Simulation summary

When a neutral Ra vacancy defect in Sr2RaF6 (space group I4/mmm, #139) (36-atom cell) is calculated with r²SCAN50, the calculated widest gap near the Fermi level is 8.026 eV, the calculated gap between filled and empty levels is 1.929 eV, the net spin moment of the cell is 2 μB and the largest spin moment on one atom is 0.456 μB. We ran GFN1-xTB (tight binding) on Ta incorporated on the W sublattice (site 3 of 4) in ordered WS0.75Se1.25 (space group Pm, #6) (25% Ta) and found that its calculated widest gap near the Fermi level is 1.040 eV and its calculated gap between filled and empty levels is 0.000 eV.